DFT results

At the r2SCANh level, CeRhAs in Pnma shows a computed E_gap of 0.00 eV.